Calculated properties

With DFT (PBEsol), we obtain for the band of the Hf-Cl stretch of Cl bonded to Hf (one mode per cell) at the reacting site after the step HfCl4 → HfCl3* + Cl* on bare α-Al2O3(0001) (1.4 nm² cell) (remark: not checked against measurements; the product may have lower forms; less sure, as it couples to atoms that were held; rough, from few k-points) an IR band intensity per simulation cell (sum over both field directions parallel to the surface) of 80 km/mol.

Calculations on an unsupported (010) nanosheet comprising 6 cationic layers of orthorhombic Pca21-ZrO2 (polar c axis, coverage of 2 NH3 per 27 Å² on each face) with r2SCAN on r2SCAN+rVV10 geometries (remark: not checked against measurements; sensitive to the arrangement of H) yield an absolute vacuum-level difference between the two surfaces of 0.00 eV.

With HSE06 hybrid DFT, we obtain for an added F atom (bonded to 1 Si at 1.58 Å; 2.7 Å into the amorphous SiO2 from the interface) at a Si dangling bond (backed by three O) with added F (charge 0; 2.9 Å into the amorphous SiO2 from the interface) in a stack of Si(001)–SiO2 interface (remark: one small model of the interface) a net charge on F from ground-state IAO population analysis of -0.54 e.

With B2GP-PLYP-D3(BJ)//ωB97X-D3(BJ), we obtain for the gas-phase dissociative ionization e⁻ + W(tBu)F5 → WF5 + tBu⁺ + 2 e⁻ (remark: not checked against measurements) a thermodynamic threshold (T = 0 K) of 8.59 eV.

With optB88-vdW//rev-vdW-DF2, we obtain for the elementary step Si2H6* → SiH3SiH2* + H* on the Si-terminated (011) surface of MnP-type RhSi (axes b < a < c) (remark: the same calculation in rev-vdW-DF2 missed its lab check; no saddle, as the path falls straight to the products) an energy of the highest point on the proposed path relative to the adsorbed reactant of 0.05 eV and an apparent activation energy along the proposed path, relative to the reactant in the gas phase of -0.69 eV.

With DD-RSH-CAM, we obtain for Li on In's site in zinc-blende InP (space group F-43m) a closest lithium–phosphorus distance, charge state -1 of 2.40 Å and an off-center distance of the Li dopant, charge state -1 of 0.09 Å.

With r2SCAN+rVV10, we obtain for cadmium-doped ZnO, hexagonal BN-like polymorph with planarity enforced, 25% cation-site doping (fully relaxed Zn36Cd12O48 supercell, one special quasi-random structure) a mean q_B(Zn) of 1.30 e, a mean q_B(Cd) of 1.23 e and a mean q_B(O) of -1.29 e.

Calculations on the O2 interstitial in amorphous Ga-Zn oxide with a cation ratio of Ga:Zn = 5:1 (defect charge state 0, spin-1 O2 molecule, neither O metal-bound) with r2SCAN meta-GGA (remark: a learned potential made the glass) yield an O–O bond distance of 1.203 Å, an ω_max of the defect (harmonic, host fixed) of 1589 1/cm and an average Bader charge of those O atoms of -0.05 e.